formula  symmetry  case  theory  result
Tl2H4AsPO8  C2  -  hybrid DFT (HSE06)  computed minimum direct band gap 5.675 eV
C10H7Sb3  P-1  at 1.5 GPa  rVV10  lattice parameter a 7.421 Å; b 7.478 Å; D_calc 3.035 g/cm³; average nearest-neighbour interatomic distance 1.357 Å; smallest first-neighbour distance of carbon 1.088 Å; longest C bond length in the first coordination shell 1.435 Å